{"compound": "tausonite (TiSrO3)", "system": "Na at an interstitial site (Na_i), best-case growth conditions for incorporation, μ_Na = 0 eV with the elemental standard state as zero", "method": "r2SCAN with HSE06 band edges", "remark": "a lower state may be missing; not checked against measurements", "formation energy with Fermi level at valence band top (charge +1) [eV]": -0.06, "formation energy with Fermi level in mid gap [eV]": 1.61}
{"compound": "bromellite (BeO)", "system": "As substitutional on Be (As_Be), growth conditions chosen to minimise the dopant's formation energy, chemical potentials of 0 eV (As) and -3.85 eV (Be) referenced to the elements", "method": "r2SCAN with HSE06 band edges", "remark": "an unsure finite-size correction; not checked against measurements", "formation energy with Fermi level at valence band top (charge +3) [eV]": -4.32, "formation energy with Fermi level at valence band top (charge +2) [eV]": -1.41, "formation energy with Fermi level at valence band top (charge -3) [eV]": 27.64, "formation energy with Fermi level at valence band top (charge -5) [eV]": 45.34}